DFT results

When a surface O atom (bonded to 2 Hf, and to C of the adsorbate; 0.7 Å below the adsorbate-free surface's top heavy atom) beside intact adsorbed Mo(CO)6 on hydroxylated monoclinic HfO2(-111), with 2.3 terminal OH and 2.3 bridging OH per nm² (coverage 0.76 per nm²) is calculated with r2SCAN+rVV10 (remark: a bond of the surface opens), the shortest bond length O-Hf is 2.11 Å, the longest bond length O-Hf is 2.29 Å and the bond length O-C (to the adsorbate) is 1.32 Å.